First-principles data

compound, symmetry, theory, result
hexagonal In₂SeS, P6₃mc, MACE-MPA-0+D3(BJ) (machine-learned potential), elastic modulus C44 14.52 GPa
3R-molybdenum sulfide selenide, R3m, PET-MAD-S 1.6+D3(BJ) (machine-learned potential), elastic modulus C44 17.95 GPa; mixing energy relative to MoS₂ and MoSe₂ in the R3m structure 9.287 meV/atom
WZ aluminum arsenide, -, revPBE, elastic modulus C44 31.90 GPa
Co3Ag3Cu3InPd2, P3m1, MACE-MPA-0 (machine-learned potential), elastic modulus C44 24.53 GPa; highest zone-center phonon frequency of the computed cell 268.6 1/cm; mixing energy relative to CoAgCuIn and CoAgCuPd in the P3m1 structure -54.35 meV/atom; νH 0.354; polycrystalline longitudinal sound velocity 3.998 km s⁻¹; isotropic aggregate VS 1.901 km s⁻¹
hexagonal NbMoAlC, P-6m2, PET-OMAD-S (machine-learned potential), elastic modulus C44 133.7 GPa; νH 0.243
tetragonal Ca₂WMoO₈, I-4, PET-OMat-S (machine-learned potential), elastic modulus C44 25.71 GPa
rhombohedral CdZnO₂, R3m, SevenNet-l3i5 (machine-learned potential), elastic modulus C44 19.55 GPa; νH 0.396; polycrystalline longitudinal sound velocity 4.920 km s⁻¹; isotropic aggregate VS 2.041 km s⁻¹; Debye temperature ΘD from the average sound velocity 281.0 K
rhombohedral In₂GaAl₂Sb₅, R3m, PBE, elastic modulus C44 20.81 GPa
NiCu2Al, R-3m, MACE-MPA-0 (machine-learned potential), elastic modulus C44 55.71 GPa; νH 0.307; polycrystalline longitudinal sound velocity 5.426 km s⁻¹; isotropic aggregate VS 2.864 km s⁻¹; Debye temperature ΘD from the average sound velocity 411.0 K
trigonal Ga₂Al₂Sb₃P, P3m1, PET-OMAD-S (machine-learned potential), elastic modulus C44 24.24 GPa; highest zone-center phonon frequency of the computed cell 344.2 1/cm
rhombohedral NaLiTaNbO₆, R3, MACE-MPA-0+D3(BJ) (machine-learned potential), elastic modulus C44 60.92 GPa; highest zone-center phonon frequency of the computed cell 912.0 1/cm; mixing energy relative to Li₂TaNbO₆ and Na₂TaNbO₆ in the R3 structure 20.21 meV/atom; νH 0.259; polycrystalline longitudinal sound velocity 5.947 km s⁻¹; isotropic aggregate VS 3.393 km s⁻¹
hexagonal Pt₆Ta₂Si, P-6, PET-OMAD-S (machine-learned potential), elastic modulus C44 16.14 GPa; highest zone-center phonon frequency of the computed cell 262.4 1/cm